Calculated properties

- V_Ga near the HfO2/GaN(0001) interface, d = 6.1 Å from interface 1 into GaN, (0001) Ga-face of GaN abutting HfO2, NN: 4 N: r²SCAN (remark: one site in one model; not converged with the cell's size; an unsure charge correction; the same calculation in HSE06 missed its lab check) spacing of the (q/q−1) and (q+1/q) charge transition levels, U_eff = ε(q/q−1) − ε(q+1/q), at q = -1 0.20 eV, spacing of the (q/q−1) and (q+1/q) charge transition levels, U_eff = ε(q/q−1) − ε(q+1/q), at q = -2 0.04 eV
- HfSiO4 (I41/amd), Al on Si's site next to Si on Hf's site, charge -2, spin 1/2, about C1 symmetry, nucleus: Hf with 8 O at 2.07 to 2.25 Å, 3.15 Å from the atom with the most spin: HSE Voronoi atomic spin population ρ 0.002 electrons, integrated d spin density inside the atomic PAW sphere 0.001 electrons
- a-GaZnO (Ga:Zn = 1:1), O atom (neighbours Ga at 1.81 Å (which has 4 O), Zn at 1.93 Å (4 O), Zn at 1.98 Å (5 O); 3.11 Å from the defect) at an O vacancy holding one H (charge -1; as H on metal; the missing O was bonded to 2 Ga and 1 Zn; nearest metals Zn at 1.7 Å, Ga at 1.9 Å, Zn at 2.5 Å, Zn at 3.0 Å and Ga at 3.1 Å): r2SCAN ΔSCF (remark: not checked against measurements; a learned potential made the glass; metals trap two of the electrons; includes a lasting rearrangement of the glass; without the cell's charged background, about 0.2 eV higher per unit of positive charge) oxygen 1s core-level binding energy minus its mean value in the film without defects -0.64 eV
- gas-phase dissociative ionization e⁻ + Mg(NHMe)(NEtMe) → Mg(NHMe)⁺ + NEtMe + 2 e⁻: r2SCAN-D4//ωB97X-D3(BJ) (remark: not checked against measurements) 0 K thermochemical threshold energy 9.78 eV
- decomposition of chemisorbed or physisorbed Si2Cl6 to surface-bound SiCl2SiCl3 and Cl on Co/Si-terminated CoSi2(110): RPBE//rev-vdW-DF2 (remark: not checked against measurements) reaction energy for separately adsorbed reactants and products -0.83 eV
- InAs (F-43m) with Sn on 3.12% of the As sites (5.6×10²⁰ cm⁻³), periodic array of neutral dopants, at the undoped r2SCAN+rVV10 lattice, no spin-orbit coupling: r²SCAN (remark: the same calculation in HSE06 missed its lab check) increase in the optical gap ΔEg,opt 0.266 eV
- hydroxylated (-111) face of monoclinic-phase HfO2 bearing 2.3 terminal and 2.3 bridging OH groups per square nanometer, O atom (in C2CoNO3; bonded to C; one of 2 alike) of the adsorbed product of the step Co(CO)3(NO) → Co(CO)2(NO)* + CO, adsorbed at an areal density of 0.76/nm²: r2SCAN ΔSCF on r2SCAN+rVV10 geometries (remark: not checked against measurements; the product may have lower forms; less sure, as electrons probably drifted into a level that the hole pulls down) O 1s XPS chemical shift referenced to the O atom bonded to C in the free Co(CO)3(NO) molecule -1.83 eV, final-state relaxation contribution to the O 1s chemical shift from oxygen bonded to carbon in the free Co(CO)3(NO) molecule -1.24 eV
- amorphous mixed oxide of indium, gallium and zinc in the atomic proportions 2:3:1, O atom (bonded to 2 Ga and 1 Zn at 1.84 to 1.95 Å), defect-free, melt-quenched sample 3: HSE06 on r2SCAN geometries (remark: such values missed their lab check; a learned potential made the glass) C_Q(¹⁷O) 5.06 MHz